Calculated properties

Crystal	System	Method	Remark	Result
substitutional Al_Hf defect at the (010) 180° domain wall of Pca2_1 HfO2	with the tetragonal pattern reversed and the polar layers in register, which is locally Pbca, at -2% biaxial strain across the polar axis, charge -1, defect at (0, 0, 0) of the non-polar parent's cell, one defect per 52 Å² of wall	r²SCAN+rVV10	not checked against measurements; uncorrected for its images' field, which can attract the wall	domain-wall binding energy of the defect (positive = bound) 0.019 eV; energy difference between the two domains (absolute value) 0.000 eV
Ti in place of Hf at the 180° domain wall on (100) in polar orthorhombic (Pca21) HfO2	with the tetragonal pattern kept and the polar layers in register, charge 0, defect at (0, 0, 0) of the non-polar parent's cell, one defect per 51 Å² of wall	PBEsol on r²SCAN+rVV10 geometries	not checked against measurements; the fixed cell favours places midway through a step	domain-wall binding energy of the defect (positive = bound) 0.121 eV
substitutional Y_Hf defect at the (110) 180° domain wall of Pca2_1 HfO2	with the tetragonal pattern reversed and the polar layers in register, charge -1, defect at (0, 0, 0) of the non-polar parent's cell, one defect per 73 Å² of wall	PBEsol on r²SCAN+rVV10 geometries	not checked against measurements; uncorrected for its images' field, which can attract the wall	domain-wall binding energy of the defect (positive = bound) 0.044 eV; energy difference between the two domains (absolute value) 0.001 eV
substitutional Si atom occupying the Hf site at the (011) wall between head-to-tail 90° domains in polar orthorhombic HfO2 (Pca21)	twin variants related by b↔c under (a,c,b), charge q = 0, defect site (0.5, 0.5, 0) referred to the nonpolar parent cell, one defect for every 74 Å² of wall	HSE06 on r²SCAN+rVV10 geometries	not checked against measurements; the wall slides freely from some places	domain-wall binding energy of the defect (positive = bound) 1.000 eV
Ta in place of Ga at the 180° domain wall on (21-30) in wurtzite GaN	an IDB* with a kink every 2½ cells, whose step moves those kinks, charge +2, one defect per 87 Å² of wall	LDA on r²SCAN+rVV10 geometries	not checked against measurements; uncorrected for its images' field, which can attract the wall	domain-wall binding energy of the defect (positive = bound) 0.203 eV; energy difference between the two domains (absolute value) 0.000 eV
substitutional Y_Hf defect at the (010) 180° domain wall of Pca2_1 Hf0.5Zr0.5O2	tetragonal distortion pattern retained, polar layers in registry, alternating (001) cation planes, q = -1, defect at fractional coordinates (0, 0, 0) of the nonpolar parent, 53 Å² of wall per defect	r²SCAN+rVV10	not checked against measurements; the wall is held partway through a step, so it depends on the defects' spacing; uncorrected for its images' field, which can attract the wall	domain-wall binding energy of the defect (positive = bound) 0.111 eV
ferroelectric Pca21 Hf0.5Zr0.5O2 with the Al_Hf–V_O pair at a head-to-tail 90° (011) domain wall	a twin that exchanges b and c, by the operation (a,c,b), cations ordered in planes that alternate along a, charge +1, defect at (0, 0, 0) and (0.25, -0.25, -0.25) of the non-polar parent's cell, 3-fold O site, one defect per 75 Å² of wall	LDA on r²SCAN+rVV10 geometries	not checked against measurements; the periodic cell distorts the wall's potential step; the wall slides freely from some places; uncorrected for its images' field, which can attract the wall	domain-wall binding energy of the defect (positive = bound) 0.706 eV
substitutional Al on the Zn site at the 180° domain wall lying in the (11-20) plane of wurtzite ZnO	inversion domain boundary of armchair type, q = +1, areal defect density 1/(116 Å²)	HSE06 on r²SCAN+rVV10 geometries	not checked against measurements; uncorrected for its images' field, which can attract the wall	domain-wall binding energy of the defect (positive = bound) 0.049 eV; energy difference between the two domains (absolute value) 0.001 eV
La in place of Hf at the 180° domain wall on (010) in polar orthorhombic (Pca21) Hf0.5Zr0.5O2	with the tetragonal pattern reversed and the polar layers in register, which is locally Pbca, cations ordered in planes that alternate along c, at +1% biaxial strain across the polar axis, charge -1, defect at (0, 0, 0) of the non-polar parent's cell, one defect per 53 Å² of wall	HSE06 on r²SCAN+rVV10 geometries	not checked against measurements; uncorrected for its images' field, which can attract the wall	domain-wall binding energy of the defect (positive = bound) 0.095 eV; energy difference between the two domains (absolute value) 0.000 eV
F substituting for O at a (11-20)-oriented 180° domain wall in R3c LiNbO3	Y-type wall, q = +1, defect at (0.625, 0.875, 0.25) in the rhombohedral cell of the paraelectric parent, 82 Å² of wall per defect	PBEsol on r²SCAN+rVV10 geometries	not checked against measurements; uncorrected for its images' field, which can attract the wall	domain-wall binding energy of the defect (positive = bound) 0.177 eV; energy difference between the two domains (absolute value) 0.014 eV
(Sc_Al, O_N) defect pair at the 180° domain wall parallel to (11-20) in hexagonal wurtzite AlN	inversion boundary with armchair geometry, one defect of charge +1 per 107 Å² of boundary, on sites (0.333, 0.667, 0) and (0.333, 0.667, -0.5) of the nonpolar prototype cell	LDA on r²SCAN+rVV10 geometries	not checked against measurements; uncorrected for its images' field, which can attract the wall	domain-wall binding energy of the defect (positive = bound) 0.091 eV; energy difference between the two domains (absolute value) 0.275 eV
Lu in place of Ga at the 180° domain wall on (10-10) in wurtzite GaN	the zigzag inversion boundary IDB*, charge 0, one defect per 99 Å² of wall	PBEsol on r²SCAN+rVV10 geometries	not checked against measurements	domain-wall binding energy of the defect (positive = bound) 0.091 eV; energy difference between the two domains (absolute value) 0.000 eV
Nb in place of Ga at the 180° domain wall on (21-30) in wurtzite GaN	an IDB* with a kink every 2½ cells, whose step moves those kinks, charge +2, one defect per 87 Å² of wall	HSE06 on r²SCAN+rVV10 geometries	not checked against measurements; uncorrected for its images' field, which can attract the wall	domain-wall binding energy of the defect (positive = bound) 0.199 eV; energy difference between the two domains (absolute value) 0.001 eV
wurtzite AlN with Sc on an Al site paired with a vacant N site at the 180° domain wall on (21-30)	IDB*-type boundary kinked every 2½ cells, advancing by displacement of its kinks, defect in the +1 charge state occupying (0.333, 0.667, 0) and (-0.333, 0.333, 0) of the non-polar parent structure's cell, 82 Å² of wall per defect	r²SCAN on r²SCAN+rVV10 geometries	not checked against measurements; uncorrected for its images' field, which can attract the wall	domain-wall binding energy of the defect (positive = bound) 0.312 eV; energy difference between the two domains (absolute value) 0.000 eV
La in place of Hf paired with a vacancy of O at the 180° domain wall on (100) in polar orthorhombic (Pca21) HfO2	with the tetragonal pattern reversed and the polar layers in register, charge +1, defect at (0, 0, 0) and (0.25, -0.25, -0.25) of the non-polar parent's cell, 3-fold O site, one defect per 51 Å² of wall	PBEsol on r²SCAN+rVV10 geometries	not checked against measurements; the wall slides freely from some places; the wall is held partway through a step, so it depends on the defects' spacing; uncorrected for its images' field, which can attract the wall	domain-wall binding energy of the defect (positive = bound) 0.890 eV
substitutional H on the N site at the 180° domain wall lying in the (10-10) plane of wurtzite AlN	IDB* zigzag wall, q = +2, 93 Å² of wall per defect	PBEsol on r²SCAN+rVV10 geometries	not checked against measurements; uncorrected for its images' field, which can attract the wall	domain-wall binding energy of the defect (positive = bound) 0.496 eV; energy difference between the two domains (absolute value) 0.000 eV
a proton bound to O at the 180° domain wall on (100) in tetragonal BaTiO3	with a and b clamped to SrTiO3, charge +1, defect at (0.5, 0.5, 0) of the non-polar parent's cell, one defect per 65 Å² of wall	LDA on r²SCAN+rVV10 geometries	not checked against measurements; uncorrected for its images' field, which can attract the wall	domain-wall binding energy of the defect (positive = bound) 0.031 eV; energy difference between the two domains (absolute value) 0.000 eV
substitutional Zr atom occupying the Hf site at the (011) wall between head-to-tail 90° domains in polar orthorhombic Hf0.5Zr0.5O2 (Pca21)	a twin that exchanges b and c, by the operation (a,c,b), cations ordered in planes that alternate along a, charge 0, defect at (0, 0, 0) of the non-polar parent's cell, one defect per 75 Å² of wall	r²SCAN+rVV10	not checked against measurements	domain-wall binding energy of the defect (positive = bound) 0.004 eV; energy difference between the two domains (absolute value) 0.000 eV
substitutional C on the N site at the 180° domain wall lying in the (21-30) plane of wurtzite AlN	+2% biaxial basal-plane strain, IDB* whose step shifts kinks spaced 2½ cells apart, defect in charge state -1, 82 Å² of boundary per defect	HSE06 on r²SCAN+rVV10 geometries	not checked against measurements; uncorrected for its images' field, which can attract the wall	domain-wall binding energy of the defect (positive = bound) 0.011 eV; energy difference between the two domains (absolute value) 0.000 eV
Sn substituting for Nb at a (11-20)-oriented 180° domain wall in R3c LiNbO3	Y-type wall, q = -1, defect at (0, 0, 0) in the rhombohedral cell of the paraelectric parent, 82 Å² of wall per defect	HSE06 on r²SCAN+rVV10 geometries	not checked against measurements; uncorrected for its images' field, which can attract the wall	domain-wall binding energy of the defect (positive = bound) 0.144 eV; energy difference between the two domains (absolute value) 0.001 eV
substitutional Sr_Zr defect at the (010) 180° domain wall of Pca2_1 ZrO2	locally Pbca boundary, tetragonal motif reversed, polar layers not offset, defect with charge -2 at (0, 0, 0) in the paraelectric parent cell, 54 Å² of boundary per defect	r²SCAN+rVV10	not checked against measurements; uncorrected for its images' field, which can attract the wall	domain-wall binding energy of the defect (positive = bound) 0.107 eV; energy difference between the two domains (absolute value) 0.000 eV
substitutional Ge on the Al site at the 180° domain wall lying in the (21-30) plane of wurtzite AlN	kinked IDB*, kink spacing 2½ cells, migrating by kink motion, charge state +1, one defect per 82 Å² of wall	HSE06 on r²SCAN+rVV10 geometries	not checked against measurements; uncorrected for its images' field, which can attract the wall	domain-wall binding energy of the defect (positive = bound) 0.012 eV; energy difference between the two domains (absolute value) 0.000 eV
substitutional Ce_Hf defect at the (010) 180° domain wall of Pca2_1 HfO2	locally Pbca boundary, tetragonal motif reversed, polar layers not offset, defect with charge 0 at (0, 0, 0) in the paraelectric parent cell, 53 Å² of boundary per defect	PBEsol on r²SCAN+rVV10 geometries	not checked against measurements	domain-wall binding energy of the defect (positive = bound) 0.014 eV; energy difference between the two domains (absolute value) 0.000 eV
a proton bound to O at the 180° domain wall on (11-20) in R3c LiNbO3	the Y wall, charge +1, defect at (0.625, 0.875, 0.25) of the non-polar parent's rhombohedral cell, one defect per 82 Å² of wall	PBEsol on r²SCAN+rVV10 geometries	not checked against measurements; uncorrected for its images' field, which can attract the wall	domain-wall binding energy of the defect (positive = bound) 0.088 eV; energy difference between the two domains (absolute value) 0.009 eV
vacancy on the O sublattice at the 180° ferroelectric domain wall on (010) in polar orthorhombic (Pca2₁) HfO2	DW: locally Pbca (tetragonal pattern inverted, polar layers in register), charge: 0, defect position in nonpolar parent cell: (0.25, 0.25, 0.25), site: 4-fold O, DW area per defect: 53 Å²	r²SCAN on r²SCAN+rVV10 geometries	not checked against measurements	domain-wall binding energy of the defect (positive = bound) 0.006 eV; energy difference between the two domains (absolute value) 0.000 eV
substitutional N_O defect at the (010) 180° domain wall of Pca2_1 Hf0.5Zr0.5O2	with the tetragonal pattern reversed and the polar layers in register, which is locally Pbca, cations ordered in planes that alternate along c, charge -1, defect at (0.25, 0.25, 0.25) of the non-polar parent's cell, 4-fold O site, one defect per 53 Å² of wall	r²SCAN+rVV10	not checked against measurements; uncorrected for its images' field, which can attract the wall	domain-wall binding energy of the defect (positive = bound) 0.010 eV; energy difference between the two domains (absolute value) 0.004 eV
substitutional O on the N site at the 180° domain wall lying in the (10-10) plane of wurtzite AlN	IDB* in the zigzag orientation, +4% equibiaxial strain transverse to the polarization, +1 charge state, 94 Å² of boundary per defect	LDA on r²SCAN+rVV10 geometries	not checked against measurements; uncorrected for its images' field, which can attract the wall	domain-wall binding energy of the defect (positive = bound) 0.095 eV; energy difference between the two domains (absolute value) 0.000 eV
Sc in place of Hf at the 180° domain wall on (100) in polar orthorhombic (Pca21) HfO2	with the tetragonal pattern kept and the polar layers in register, charge -1, defect at (0, 0, 0) of the non-polar parent's cell, one defect per 51 Å² of wall	PBEsol on r²SCAN+rVV10 geometries	not checked against measurements; the fixed cell favours places midway through a step; uncorrected for its images' field, which can attract the wall	domain-wall binding energy of the defect (positive = bound) 0.018 eV
Y_Zr + V_O complex at the (100)-plane 180° domain wall in Pca2₁ orthorhombic ZrO2	with the tetragonal pattern reversed and the polar layers in register, charge +1, defect at (0, 0, 0) and (0.25, -0.25, -0.25) of the non-polar parent's cell, 3-fold O site, one defect per 51 Å² of wall	LDA on r²SCAN+rVV10 geometries	not checked against measurements; the wall slides freely from some places; the wall is held partway through a step, so it depends on the defects' spacing; uncorrected for its images' field, which can attract the wall	domain-wall binding energy of the defect (positive = bound) 0.800 eV
substitutional Si_Hf defect at the (110) 180° domain wall of Pca2_1 Hf0.5Zr0.5O2	with the tetragonal pattern reversed and the polar layers in register, cations ordered in planes that alternate along c, charge 0, defect at (0.5, 0.5, 0) of the non-polar parent's cell, one defect per 74 Å² of wall	PBEsol on r²SCAN+rVV10 geometries	not checked against measurements	domain-wall binding energy of the defect (positive = bound) 0.280 eV; energy difference between the two domains (absolute value) 0.000 eV
substitutional Sc_Hf defect at the (010) 180° domain wall of Pca2_1 Hf0.5Zr0.5O2	tetragonal distortion in antiphase across a Pbca-like boundary, polar layers not offset, cation planes alternating along the c axis, net charge -1, defect at nonpolar parent coordinates (0, 0, 0), 53 Å² of boundary per defect	HSE06 on r²SCAN+rVV10 geometries	not checked against measurements; uncorrected for its images' field, which can attract the wall	domain-wall binding energy of the defect (positive = bound) 0.021 eV; energy difference between the two domains (absolute value) 0.000 eV
substitutional N_O defect at the (100) 180° domain wall of Pca2_1 HfO2	4-coordinate O site, defect at (0.25, 0.25, 0.25) of the nonpolar prototype cell, charge state -1, one per 51 Å² of a wall that preserves the tetragonal pattern and polar-layer registry	PBEsol on r²SCAN+rVV10 geometries	not checked against measurements; the fixed cell favours places midway through a step; uncorrected for its images' field, which can attract the wall	domain-wall binding energy of the defect (positive = bound) 0.089 eV